First-principles data

Formula  Symmetry  System  Theory  Remark  Formation energy per atom [eV per atom]
orthorhombic Al2Ga2PSb3  Amm2, no. 38  -  DFT-LDA  -  -0.18
Ti4PdPt3SnSi3  R3m  -  DFT (PBEsol)  -  -0.85
cubic Bi3GaBr3  Pm-3m, no. 221  -  PET-OMAD-S (machine-learned potential)  -  -0.24
rhombohedral Sr2Ir3O8  R-3m, no. 166  -  SevenNet-0 (machine-learned potential)  -  -1.46
monoclinic HfTiZrNbO8  P2, no. 3  -  r2SCAN meta-GGA  doubtful: it includes the strain energy of another functional's geometry  -3.36
AlIn2Ga3Sb6  P31m  -  PET-OMAD-S (machine-learned potential)  -  -0.09
tetragonal Sr4Pd8As4BiSbP2  I4mm, no. 107  -  MS2  doubtful: it includes the strain energy of another functional's geometry  -0.73
monoclinic Ni3Sn2Sb2  C2/m, no. 12  -  DFT (PBEsol)  -  -0.26
trigonal Mg2ZnO3  P-3m1, no. 164  -  WC  doubtful: it includes the strain energy of another functional's geometry  -2.30
Pt4SeS5Te2  -  2D form  PBE+D3(BJ)  -  -0.28
trigonal GaAlN2  P3m1, no. 156  -  PBEsol+D3(BJ)  doubtful: it includes the strain energy of another functional's geometry  -1.04
3R-NbSe2  R3m  sheet, 1 layer  PET-MAD-S 1.6 (machine-learned potential)  doubtful: it includes the strain energy of another functional's geometry  -0.96